formula & space group & case & functional & remark & result \\
\hline
ordered Sn$_{0.7}$Ge$_{0.3}$ & P1, no. 1 & - & r2SCAN & - & volumetric mass density 5.57 g/cm^3; energy relative to competing phases 30 meV atom⁻¹; cohesive energy (E$_{coh}$) 3.42 eV per atom; density of states at the Fermi level 0.01 per eV per atom \\
Sr$_{3}$As$_{2}$ & R$\bar{3}$c, no. 167 & without spin polarization & r2SCAN & - & volumetric mass density 3.68 g/cm^3; cohesive energy (E$_{coh}$) 3.53 eV per atom \\
Fe$_{3}$Ni$_{2}$Cu$_{3}$ & P4/mmm, no. 123 & - & r2SCAN & - & formation energy 0.0 eV per atom \\
Sc4N & R-3m & - & r2SCAN & the magnetic order is undecided & largest site-resolved magnetic moment 0.48 μB; J$_{s}$ 0.18 T; magnitude of the spin polarization at the Fermi level 7 %; energy gain of the FM state over the most stable alternative spin configuration 0.0 meV per magnetic atom \\
La$_{3}$MoAs$_{5}$ & P4/nmm, no. 129 & - & r2SCAN+rVV10 & - & formation energy -1.2 eV per atom \\
alpha-LiAlO2 & R-3m & - & AFQMC on cohesion (against r2SCAN) & - & ΔE$_{coh}$ (AFQMC − DFT) 0.02 eV per atom \\
CoGeS$_{3}$ & C222$_{1}$, no. 20 & - & r2SCAN & - & largest site-resolved magnetic moment 2.21 μB; J$_{s}$ 0.00 T; energy gain of the FM state over the most stable alternative spin configuration -126 meV per magnetic atom \\
Sr2Ge3O8 & C2/m & (31-1) surface & r2SCAN & - & valence band maximum below the vacuum level 6.4 eV \\
LaGaWO$_{6}$ & R3, no. 146 & - & r2SCAN & - & formation energy -2.6 eV per atom \\
YFeCo$_{4}$ & F$\bar{4}$3m, no. 216 & - & r2SCAN & - & formation energy 0.0 eV per atom \\
Be2CON2 & Pmc21 & element: C, hole: whole & r2SCAN, with a whole hole & - & C K-edge E$_{0}$ (first inflection, FCH) 286.4 eV; photon energy of the first C K-edge NEXAFS peak (FCH) 286.8 eV; σ$_{abs}$ at the first C K-edge XAS peak (FCH) 3.724 Mb; energy of the strongest C K-edge peak (full core hole) 286.8 eV \\
La$_{6}$O$_{8}$(O$_{2}$) & C2/m, no. 12 & - & r2SCAN & - & cell volume per atom 16 Å³ per atom \\